DFT-PBEsol predicts that ZnBa2PAs (P2_1/m) has a volume of 30.3 Å³/atom.